DFT results

Compound & System & Theory & Remark & Bader charge on the adsorbate (net, positive for electron loss) [e] & Change in surface work function due to the adsorbate [eV] \\
\hline
InMe3 adsorbed on Mo(110), with half a layer of O in threefold hollows (2×1) & coverage 0.89 per nm², intact & r2SCAN+rVV10 & at best metastable, as a reacted form is lower in r2SCAN+rVV10 & 0.03 & -0.20 \\